Computed values

* amorphous ZrO2 between TiN(001) electrodes with 5.2 more O per nm², O atom (bonded to 3 Zr at 2.14 to 2.18 Å; 2.4 Å from the defect's centre; 3.9 Å into the amorphous ZrO2 from the electrode's outer plane) at an O vacancy (1.9 Å into the amorphous ZrO2 from the electrode's outer plane) in a stack: PBEsol ΔSCF on r2SCAN geometries (remark: atoms' shifts narrowly missed their lab check; one small model of the interface; a lower structure may be missing; the oxide's binding energies are probably too high) O 1s core-electron binding energy (CEBE) from the Fermi level, with one-line calibration to experiment 530.13 eV
* gaseous Al(NMe2)2, name: bis(dimethylamido)aluminium: G0W0@ωB97X-D3(BJ)//ωB97X-D3(BJ) (remark: not checked against measurements) binding energy of occupied level 1 counted down from the HOMO, degenerate levels counted once 7.6 eV, binding energy of occupied level 2 counted down from the HOMO, degenerate levels counted once 8.2 eV, binding energy of occupied level 3 counted down from the HOMO, degenerate levels counted once 8.4 eV, binding energy of occupied level 4 counted down from the HOMO, degenerate levels counted once 8.7 eV, binding energy of occupied level 5 counted down from the HOMO, degenerate levels counted once 11.6 eV, binding energy of occupied level 6 counted down from the HOMO, degenerate levels counted once 12.7 eV
* 2×1 Si0.25Ge0.75(001) with an adlayer of hydrogen everywhere but the reacting site, band of the symmetric B-H stretch of BH2 bonded to two Si (one mode per cell) at the reacting site after the step B2H6(g) → BH3* + BH3(g) (at the two atoms of one dimer (bare Si and bare Si)), 2.5 nm² surface cell: rev-vdW-DF2 (remark: the product may have lower forms) mean internuclear distance r of the bonds taking part in the stretch 1.207 Å
* a-InGaZnO (In:Ga:Zn = 2:1:3), O atom (bonded to 2 In and 2 Zn; 2.72 Å from the defect) at interstitial H (charge -1; as H on metal; nearest metals Zn at 1.5 Å, Zn at 1.8 Å, Zn at 1.9 Å, Zn at 2.9 Å and Zn at 3.4 Å): r2SCAN (remark: such values missed their lab check; a learned potential made the glass; usually not the lowest form at this charge; includes a lasting rearrangement of the glass) NQCC C_Q for ¹⁷O -1.90 MHz, asymmetry ηQ of the quadrupole coupling tensor 0.19
* gas-phase dissociative ionization e⁻ + PdCpH → PdCp + H⁺ + 2 e⁻: B2GP-PLYP-D3(BJ)//ωB97X-D3(BJ) (remark: not checked against measurements; a structure keeps a stray imaginary mode) thermodynamic threshold (T = 0 K) 16.13 eV
* reaction WCl2Br3(g) + e⁻ → WCl2Br2⁺(g) + Br(g) + 2e⁻: CCSD(T)//ωB97X-D3(BJ) (remark: not checked against measurements; some of this molecule's thresholds have a large triples correction) thermodynamic threshold (T = 0 K) 10.00 eV
* H interstitial in the interfacial region of amorphous Al2O3 on the (-201) surface of β-Ga2O3, 4.2 Å into the amorphous Al2O3 from interface 2, bonded to 1 O at charge +1, bonded to 2 Al at charge -1, Fermi level at the VBM of β-Ga2O3, against H2 molecules: HSE06 (remark: one site in one model; not checked against measurements) ΔEf, charge state +1 -4.02 eV, ΔEf, charge state 0 2.45 eV
* a-GaZnO (Ga:Zn = 1:1), O atom (bonded to 2 Ga and 1 Zn; 2.68 Å from the defect) at interstitial H (charge -1; as H on metal; nearest metals Ga at 1.6 Å, Ga at 2.5 Å, Zn at 2.7 Å, Ga at 2.8 Å and Zn at 3.0 Å): HSE06 on r2SCAN geometries (remark: such values missed their lab check; a learned potential made the glass; usually not the lowest form at this charge; includes a lasting rearrangement of the glass; the sign means little, as η is near 1) NQCC C_Q for ¹⁷O -5.73 MHz
* amorphous SiO2 with 4.1 OH per nm², band of the bend of OH bonded to Si (mixed with the motion of the slab's own bonds; the 2nd highest in wavenumber of 3 such; one mode per cell) at the reacting site after the step O-H* + O-MoCl4* → (O)2MoCl3* + HCl (earlier: MoCl5 binds at O-H and loses Cl as HCl), 1.5 nm² cell: r2SCAN+rVV10 (remark: one small patch, and a learned potential made the glass; the product may have lower forms) participation of the named motion in the band 72 %
* a-InZnO (In:Zn = 1:5), O atom (bonded to 4 Zn at 1.95 to 2.01 Å), defect-free, melt-quenched sample 6: LAK on r2SCAN geometries (remark: such values missed their lab check; a learned potential made the glass) NQCC C_Q for ¹⁷O 1.33 MHz
* Ge(100)-(2×1), with one Cl on each dimer atom, after adsorbing 1.6 O per nm², 1.28 nm² cell: r2SCAN+rVV10 (remark: a rebuilt layer, which a real surface needn't reach) broken back-bond count per simulation cell 2
* 8-formula-unit BaTiO3 perovskite supercell with 1 La substituted for Ba and 1 Sc for Ti, single stress-free SQS cell, R3m: PBEsol (remark: not checked against measurements) lowest Γ-point optical phonon frequency (40-atom cell, no LO-TO splitting) 68 cm-1, frequency of the hardest optical Γ mode in the 40-atom cell with no LO-TO correction 775 cm-1